At the binary-encounter-Bethe (BEB) theory on G0W0 levels//ωB97X-D3(BJ) level, gaseous WCl5(OiPr) (name: pentachloro(isopropoxo)tungsten) (remark: not checked against measurements) shows an electron-impact ionization rate coefficient (Maxwellian electrons, kT = 2 eV) of 6.3e-16 m³/s, an electron-impact ionization rate coefficient (Maxwellian electrons, kT = 3 eV) of 5.9e-15 m³/s, an electron-impact ionization rate coefficient (Maxwellian electrons, kT = 5 eV) of 4.2e-14 m³/s and an electron-impact ionization rate coefficient (Maxwellian electrons, kT = 10 eV) of 2.2e-13 m³/s.

At the TASK level, Ge_Si point defect close to the interface of amorphous SiO2 on amorphous InGaZnO4 (distance to interface 2 = 0.2 Å, in a-SiO2, O coordination number 4) (remark: one site in one model; shallow levels aren't counted) shows a stable charge across the gap of amorphous InGaZnO4 of 0.00 e.

At the GGA-PBEsol level, the band of the bend of CH bonded to two C and Ru (mixed with the C-C stretch of CH bonded to two C and Ru; the 3rd highest in wavenumber of 4 such; 2 modes per cell) at the reacting site after the step N-H* + RuCp2 → N-Ru(C5H5)* + CpH on (0001)-oriented β-Si3N4 with 6.0 NH2 and 6.0 NH surface species per nm² (cell covering 1.5 square nanometres) (remark: not checked against measurements; the product may have lower forms; rough, from few k-points) shows an infrared intensity (per cell, summed over both in-plane directions) of 140 km/mol.

According to HSE, sodium replacing bismuth (NaBi) in Aurivillius-phase strontium bismuth tantalate (Cmc21) (atoms exchanged with reservoirs of the pure elements) (remark: not checked against measurements) has a formation energy with Fermi level in mid gap of 0.23 eV, a most stable charge with Fermi level in mid gap of -2 e and a formation energy with Fermi level at valence band top (charge -2) of 3.99 eV.

According to PBEsol on r²SCAN geometries, Ti migration by the vacancy mechanism in TaB2 (P6/mmm) (on Ta's site, paired with a vacancy of Ta) (remark: not checked against measurements; activation energies built on it missed their lab check) has a migration barrier (within the (001) plane) of 6.53 eV, a upper bound on the migration barrier (in all three dimensions) of 8.83 eV and a top of the highest hop in which the guest moves (above the lowest guest-vacancy pair) of 5.41 eV.

At the rev-vdW-DF2 level, RuF5* → RuF4* + F* on Ru/Si-terminated CsCl-type RuSi(110) with 10.3 H/nm² preadsorbed (0.97 nm² of surface per periodic cell) (remark: this method missed its lab check on clean surfaces' barriers; the layer rearranges into a higher form than its reference, and a lower one may exist; it may split as it lands; the barrier may be far too high, as the path may not begin at the reactant's lowest pose; the barrier may be far too high, as the top wasn't joined to the reactant; no saddle, as the path falls straight to the products) shows an energy of the proposed path's top above the adsorbed reactant of 0.36 eV.

At the HSE06-D3(BJ)//r²SCAN+rVV10 level, the etch step (*Ge)3Ge(OH) + H2O(g) + H2O(g) → (*Ge)2Ge(OH)2 + *GeH + H2O(g) (H2O breaking the Ge-Ge back bond, with a second H2O as the proton's relay) on H/Ge(111) at a coverage of one H on every top-layer Ge atom (computational cell spanning 1.25 nm² in the surface plane) (remark: r2SCAN+rVV10 missed its lab check on barriers) shows an activation barrier (from the adsorbed state) of 2.88 eV, a transition-state energy (relative to the separated reactants) of 2.01 eV and a reverse barrier (from the adsorbed products) of 1.49 eV.

According to LDA on r²SCAN+rVV10 geometries, a vacuum-separated Hf0.5Zr0.5O2 (001) slab containing 6 cation planes and constructed from the non-centrosymmetric orthorhombic structure (space group Pca2_1) (polarization along c, alternating Hf and Zr planes, 1×2 surface cell, 2 × (OH⁻ on +P, H⁺ on −P), 1 Be on Hf sites and 1 O vacancy per 53 Å² cell, dopants in the surface cation layer on the −P side) (remark: not checked against measurements; includes a lasting rearrangement of the host) has a solution energy (taking up wurtzite BeO and giving off monoclinic HfO2) of 0.205 eV per Be.

At the r²SCAN on r²SCAN+rVV10 geometries level, the reaction Zn-O + NH3 → Zn-NH2 + H-O of one molecule with one Zn-O bond in amorphous InGaZnO4 (lowest found in a search over such bonds) (remark: barely checked against measurements; a learned potential made the glass; probably about 0.2 eV too low, to judge by coupled cluster on molecules; the search is unsure in glasses with a metal; the molecule may have easier ways to react; the attacked bond doesn't fully break; includes a lasting rearrangement of the glass; a higher saddle may lie on the way) shows a transition-state energy (relative to the free gas and the empty glass) of 0.29 eV.

According to GGA-PBEsol, the band of the bend of OH bonded to two Hf (the 2nd highest in wavenumber of 7 such; one mode per cell) at the reacting site before the step O-H* + O-Hf(OH)3* → (O)2Hf(OH)2* + H2O (earlier: HfCl4 binds at O-H and loses Cl as HCl, then H2O replaces the grafted group's Cl with OH, releasing HCl (three times)) on hydroxylated m-HfO2(-111) with 2.3 terminal and 2.3 bridging OH groups per nm² (cell covering 1.3 square nanometres) (remark: such values missed their lab check in r2SCAN+rVV10) has a harmonic wavenumber of 1038 cm-1.

According to HSE06 on r²SCAN+rVV10 geometries, aluminum- and chlorine-doped tetragonal ZrO2 (space group P42/nmc) with Al on 3.12% of the cation sites and Cl on 1.56% of the anion sites (zero stress, one Zr31AlO63Cl special quasirandom structure (SQS)) (remark: the same calculation in r2SCAN+rVV10 missed its lab check) has an energy relative to the polar Pca21 phase of 24.4 meV per formula unit.

At the HSE level, the titanium–magnesium complex (TiIn–MgIn) in bixbyite indium oxide (charge +1, spin 1/2, on the In site with 6 O at a mean 2.18 Å and the In site with 6 O at a mean 2.19 Å, about C1 symmetry, nucleus: Mg with 6 O at 2.07 to 2.48 Å, part of the defect, 2.48 Å from the atom with the most spin) (remark: a lower, rearranged state exists; the isotropic part lacks core polarization) shows an isotropic ²⁵Mg hyperfine coupling a of 0.58 MHz and an axial ²⁵Mg hyperfine coupling b (A∥ = a + 2b) of -0.16 MHz.